{"compound": "trigonal ZrHf2Se6", "space_group": "P-3m1, #164", "method": "HSE06", "calculated least direct gap [eV]": 1.85, "calculated band gap with spin-orbit coupling [eV]": 0.88}